DFT results

(0001) surface of wurtzite CoO bearing 5.7 bridging OH groups per square nanometre, representing cobalt native oxide, reaction [C6H5N]H* + MoO2Cl2 → [C6H5N]MoOCl2(OH)* at a full inhibitor layer of aniline (bound by aniline + OH* → C6H6N* + H2O; 3.6 per nm²), supercell area of 1.40 nm² by r2SCAN+rVV10 (remark: an unconfirmed saddle; its electronic state is in doubt) → Bader charge of the reacting N atom at the transition state -1.32 e, Bader charge of the reacting H atom at the transition state 0.55 e, Bader charge of the reacting Mo atom at the transition state 2.21 e, Bader charge of the reacting O atom at the transition state -1.24 e
a-Si3N4 with 4.3 NH2/nm² and 4.3 NH/nm², reaction Ru(tmm)(CO)3 → Ru(tmm)(CO)2* + CO (Ru(tmm)(CO)3 = tricarbonyl(trimethylenemethane)ruthenium) at a full inhibitor layer of 1,2-ethanedithiol (bound by ethanedithiol + NH2* → C2H5S2* + NH3; 3.4 per nm²), supercell area of 1.16 nm² by r2SCAN+rVV10 (remark: one patch of a glass that a learned potential made; the reference layer relaxed to a lower form; the slab has a lower form) → Bader charge of the reacting N atom at the transition state -1.97 e, Bader charge of the reacting Ru atom at the transition state 0.81 e, Bader charge of the reacting C atom at the transition state 1.18 e
amorphous MoO3, OH coverage 4.1 nm⁻² (native MoOx model), reaction [C6H5N]H* + Ru(EtCp)2 → [C6H5N]Ru(EtCp)* + EtCpH (Ru(EtCp)2 = bis(ethylcyclopentadienyl)ruthenium) at a full inhibitor layer of aniline (bound by aniline + OH* → C6H6N* + H2O; 2.7 per nm²), less one molecule per cell,, supercell area of 1.46 nm² by r2SCAN+rVV10 (remark: one patch of a glass that a learned potential made) → Bader charge of the reacting N atom at the transition state -1.18 e, Bader charge of the reacting H atom at the transition state 0.33 e, Bader charge of the reacting Ru atom at the transition state 0.75 e, Bader charge of the reacting C atom at the transition state -0.15 e
(111)-oriented TiN terminated by a full monolayer of NH instead of the next plane of nitrogen, reaction N-H* + MoF6 → N-MoF5* + HF, supercell area of 0.93 nm² by r2SCAN+rVV10 → Bader charge of the reacting N atom at the transition state -1.60 e, Bader charge of the reacting H atom at the transition state 0.63 e, Bader charge of the reacting Mo atom at the transition state 2.76 e, Bader charge of the reacting F atom at the transition state -0.71 e
amorphous InGaZnO4 with 6.9 OH per nm², reaction [C6H6N]* + Ru(tmm)(CO)3 → [C6H6N]Ru(tmm)(CO)2* + CO (Ru(tmm)(CO)3 = tricarbonyl(trimethylenemethane)ruthenium) at a full inhibitor layer of aniline (bound by aniline + OH* → C6H6N* + H2O; 4.3 per nm²), less one molecule per cell,, 1.16 nm² cell by r2SCAN+rVV10 (remark: a spectator ligand has slipped on or left its metal; one patch of a glass that a learned potential made; the slab has a lower form) → Bader charge of the reacting N atom at the transition state -1.30 e, Bader charge of the reacting Ru atom at the transition state 0.81 e, Bader charge of the reacting C atom at the transition state 1.16 e